Calculated properties

Formula  Case  Functional  Remark  Result
acetic acid adsorbed on chlorinated monoclinic HfO2(-111), with 2.3 terminal Cl and 6.9 bridging Cl per nm²  coverage 0.76 per nm², intact  HSE06-D3//r2SCAN+rVV10  not checked against measurements  E_slab+ads − E_slab − E_ads,free -0.65 eV
Mo(CO)6 adsorbed on Mo(110) precovered with 4.6 O per nm²  1.75 nm² cell  rev-vdW-DF2  this method missed its lab check on clean surfaces  chemisorption or physisorption energy (negative if bound) -4.20 eV; change in E_ads with respect to the pristine surface (positive = less strongly bound) 0.49 eV
amorphous Al2O3 with 7.2 F per nm², with adsorbed ZrCl4  coverage 0.90 per nm², intact  rev-vdW-DF2//r2SCAN+rVV10  not checked against measurements; one small patch, and a learned potential made the glass; the surface is metastable, as it has a lower form; a bond of the surface opens  E_slab+ads − E_slab − E_ads,free -1.25 eV
adsorbed (CH3)2NNH2 on Ru(0001)  -  r2SCAN+rVV10//rev-vdW-DF2  the same calculation in rev-vdW-DF2 missed its lab check  chemisorption or physisorption energy (negative if bound) -2.06 eV; ΔE_form with CH4, NH3 and H2 gases as the energy reference 1.69 eV
SiF2I2 adsorbed on Si-terminated C49-TiSi2(021) (axes a < c < b)  -  RPBE//rev-vdW-DF2  the same calculation in rev-vdW-DF2 missed its lab check  chemisorption or physisorption energy (negative if bound) 0.22 eV; formation energy referenced to gas-phase HF, SiH4, HI and H2 -3.14 eV
aniline adsorbed on Ge(100)-(2×1), with one Cl on each dimer atom  coverage 0.78 per nm², intact  RPBE-D3//r2SCAN+rVV10  not checked against measurements  E_slab+ads − E_slab − E_ads,free -0.25 eV
SiO adsorbed at the Ni-terminated (100) face of δ-Ni2Si, with axes b < a < c  -  RPBE//rev-vdW-DF2  the same calculation in rev-vdW-DF2 missed its lab check  chemisorption or physisorption energy (negative if bound) -1.83 eV; ΔE_form with H2O, SiH4 and H2 gases as the energy reference -0.47 eV
clean Si-Co-Si trilayer-terminated CoSi2(111) with adsorbed H2Se  coverage 0.91 per nm², intact  rev-vdW-DF2  not checked against measurements; at best metastable, as a reacted form is lower in r2SCAN+rVV10  E_slab+ads − E_slab − E_ads,free -0.74 eV